Computed values

Within SevenNet-l3i5 (machine-learned potential), Cu3Sn4 (space group C2/m) is found to have a formation energy of 0.0 eV atom⁻¹.
Al2PSbO8 (space group Cmmm) was studied in r²SCAN, where its formation energy equals -2.4 eV atom⁻¹.
Ba3MgO (space group Pm-3m) was studied in SCAN, where its formation energy equals -1.1 eV atom⁻¹.
Within r²SCAN, CaZn3Al (space group I4mm) is found to have a formation energy of -0.2 eV atom⁻¹.
cesium hexafluorobromate(V) (space group R-3m) was studied in r²SCAN, where its formation energy equals -1.6 eV atom⁻¹.
YAu2AgGa2 (space group P-3m1) was studied in r2SCAN+D3(BJ)+SOC, where its formation energy equals -0.6 eV atom⁻¹.
Within HSE06, Sc3Ti3Ru2Al4 (space group I4/mmm) is found to have a formation energy of -0.6 eV atom⁻¹.
RbLi2BiBr6 (space group R-3) was studied in SCAN+rVV10, where its formation energy equals -1.6 eV atom⁻¹.
Within HSE06, Ca4AsBiO (space group I4mm) (remark: doubtful: it includes the strain energy of another functional's geometry) is found to have a formation energy of -1.7 eV atom⁻¹.
Within r²SCAN, AgIn3As2Te2 (space group P-4m2) is found to have a formation energy of -0.4 eV atom⁻¹.
Tl3ClBr2 (space group P-3m1) was studied in LDA, where its formation energy equals -1.1 eV atom⁻¹.
SnHg2Cd2S5 (space group Imm2) was studied in LAK (remark: doubtful: it includes the strain energy of another functional's geometry), where its formation energy equals -0.4 eV atom⁻¹.
Within rVV10, Hg2Te2Se3S (space group Cm) is found to have a formation energy of -0.1 eV atom⁻¹.
Within r²SCAN, Nb3Co2Al3 (space group P-62m) is found to have a formation energy of -0.3 eV atom⁻¹.
CoNi8 (space group I4/mmm) was studied in r²SCAN, where its formation energy equals 0.0 eV atom⁻¹.
Within r2SCAN+rVV10+SOC, SrBi2S4 (space group R-3m) is found to have a formation energy of -1.0 eV atom⁻¹.